First-principles data

Task: estimate the rev-vdW-DF2 result for tetragonal CsHF$_2$.
Answer: volume 18 Å3/atom

Q: What does DD-r2SCANH with spin-orbit coupling give for Cs1 H3 Mg1 (R$\bar{3}$m)?
A: The computed band-gap energy is 5.1 eV.

Q: What does AMSET (on HSE06's bands) give for In6 S7 (P2$_1$/m)?
A: The photodiode electron mobility μ$_n$ is 47.7 cm²/Vs and the hole mobility in the photodiode is 37.0 cm²/Vs.

Task: estimate the r2SCAN result for Ga7 Li2 (Cm).
Answer: crystallographic density D$_x$ 4.90 g/cc, energy relative to the most stable decomposition products -28 meV per atom and cohesive energy of the solid 2.79 eV atom⁻¹

Task: estimate the Boltzmann equation in PET-MAD, on a structure that the potential relaxed and DFT didn't result for Ca1 Mg3 N4 Si1 (I4$_1$/a) (temperature: 300).
Answer: relative coherence contribution to the lattice thermal conductivity at room temperature (BTE, machine-learned potential) 22.90 %, four-phonon scattering fraction for heat-carrying phonons at room temperature (BTE, MLIP) 4.9 %, MLIP-BTE mean free path Λ$_{50}$ at 50% thermal conductivity accumulation at room temperature 43.5 nm, κ$_{ph}$(300 K) along a from Boltzmann transport with a machine-learned force field 4.41 W/m-K, MLIP-BTE κ$_l$ ∥ b at room temperature 4.41 W/m-K and lattice thermal conductivity along [001] at room temperature obtained by solving the BTE with MLIP force constants 4.15 W/m-K

Q: What does HSE06 give for double perovskite Sr$_2$AlTaO$_6$ (Fm$\bar{3}$m)?
A: The E$_{form}$ is -3.2 eV atom⁻¹.

Task: estimate the r2SCAN+U result for Cu2 Fe5 Li5 O12 (C2).
Answer: thermal-conductivity-weighted median phonon mean free path Λ$_{50}$ at room temperature (Boltzmann transport, r2SCAN with Hubbard U) 47.4 nm and Γ$_{4ph}$/Γ$_{total}$ of heat-carrying phonons at room temperature (r2SCAN+U, BTE) 9.6 %

Task: estimate the DD-r2SCANH result for B2 Er1 O6 Sc1 (R$\bar{3}$) (remark: 4f levels left out).
Answer: DD-r2SCANH minimum direct gap minus fundamental gap 0.00 eV

Q: What does r2SCAN give for Fe4 Ge4 Ho3 (Immm) (remark: 4f moments left out)?
A: The maximum magnetic moment on an individual atom is 2.66 μB, the μ$_{0M}$ is 0.00 T, the modulus of the electron spin polarization P(E$_F$) is 0.00 % and the E(lowest non-FM order) − E(FM) is -81 meV per magnetic atom.

Q: What does r2SCAN+rVV10, for the best-conducting or the mean polarisation give for Y4TeS2 (R-3m) (remark: above a zero of ε1 at 2.75 eV that is too damped to count)?
A: The first plasmon energy E$_p$ (best-conducting or mean polarisation) is 16.07 eV.

Task: estimate the r2SCAN+rVV10 result for Pb1 Se8 Si2 Y2 (Cc).
Answer: ε$_s$ 17

Q: What does AMSET, without screening, in r2SCAN with spin-orbit coupling give for Hf1 Pb1 S3 (Pnma) (temperature: 300, carriers: holes, doping: 19)?
A: The μ$_h$ (AMSET, 300 K) is 14 cm²/Vs, the AMSET-predicted Seebeck coefficient α at n$_h$ = 10¹⁹ cm⁻³ and T = 300 K is 309 μV/K and the (S²σ)_max for hole doping (AMSET, T = 300 K) is 4.0 μW/(cm K²).

Measurements on F1 O1 Tb1 (phase not stated) find a density of 7.89 g/cm³.
Q: What does r2SCAN+rVV10 give for F1 O1 Tb1 (P2$_1$/c)?
A: The crystallographic density D$_x$ is 7.54 g/cc and the energy relative to the most stable decomposition products is 26 meV per atom.

Task: estimate the r2SCAN+U result for Co1 Mg2 O8 V2 (Cmce) (remark: the magnetic order is undecided).
Answer: total magnetic moment per atom 0.2 Bohr magnetons per atom

Q: What does r2SCAN give for the (11$\bar{2}$0) surface of Bi2 Co1 Hf6 (P$\bar{6}$2m) (no spin)?
A: The specific surface energy is 1.4 J/m2.

Q: What does r2SCAN give for Mg1 O4 Sb2 (P4$_2$/mbc)?
A: The shear modulus G is 24 GPa and the modulus of elasticity is 64 GPa.